DFT results

With DFT (r2SCAN), we obtain for tungsten impurity at the CSL Σ3 (112)[1-10] symmetric tilt boundary in face-centred cubic copper (solute on the Cu site 2.0 Å away from the interface plane, boundary area of 0.63 nm² per solute atom) (remark: this method missed its lab check) a segregation energy from substitutional solution in bulk copper (negative when the solute is bound) of 0.05 eV.